PBEsol predicts that trigonal CoZnOS [#156] (biaxially strained by -1.2% in the (0001) plane) has a cell length a of 3.398 angstrom, a unit cell dimension c of 5.757 angstrom, a ρ_calc of 4.973 g/cm3, an average nearest-neighbor distance of 2.034 angstrom, a minimum first-shell distance around S of 2.224 angstrom and a first-shell S bond distance (max.) of 2.243 angstrom. PBE+U predicts that monoclinic Rb2Nb4Cr2O13 [#12] has a cell length a of 16.77 angstrom, a cell parameter along the b axis of 3.995 angstrom, a unit cell dimension c of 9.838 angstrom and a lattice angle β of the conventional cell of 102.5 degrees. PBE gives orthorhombic Li2MnCl4 [#69] (biaxially strained by +3% in the (001) plane) a cell length a of 7.483 angstrom, a cell parameter along the b axis of 7.485 angstrom, a unit cell dimension c of 10.20 angstrom, a ρ_calc of 2.448 g/cm3, an average nearest-neighbor distance of 2.491 angstrom and a minimum first-shell distance around Li of 2.550 angstrom. PBE predicts that tetragonal Ni6MgAlC2 [#123] (biaxially strained by +1.5% in the (001) plane) has a cell length a of 3.849 angstrom, a unit cell dimension c of 7.538 angstrom, a ρ_calc of 6.356 g/cm3, an average nearest-neighbor distance of 2.053 angstrom, a minimum first-shell distance around Al of 2.591 angstrom and a first-shell Al bond distance (max.) of 2.722 angstrom.